## Ni3AlSn (#12)
r²SCAN results
formation energy per atom: -0.38 eV/atom

## Ca2Os2O7 (#5)
r²SCAN results
formation energy per atom: -2.02 eV/atom

## Sr3NiZn2Sb4 (#2)
r²SCAN results
formation energy per atom: -0.74 eV/atom

## Sc3S4 (#12)
r²SCAN results
formation energy per atom: -2.22 eV/atom